DFT results

| compound | case | theory | remark | Ga 1s binding energy shift in the initial-state approximation, relative to the Ga mean in the pristine film [eV] | initial-state ΔBE(Ga 1s) vs. the same atom without the defect [eV] |
|---|---|---|---|---|---|
| a-InGaZnO4 (cooling rate 3 K/ps) | Ga atom (bonded to 4 O; 3.60 Å from the defect) at an O vacancy holding one H (charge +1; as H on metal; the missing O was bonded to 3 In; nearest metals In at 2.1 Å, In at 2.1 Å, In at 2.2 Å, Zn at 2.9 Å and Ga at 3.4 Å) | r2SCAN meta-GGA | not checked against measurements; a learned potential made the glass; without the cell's charged background, about 0.2 eV higher per unit of positive charge; with the core hole its sign may differ | -0.37 | 0.07 |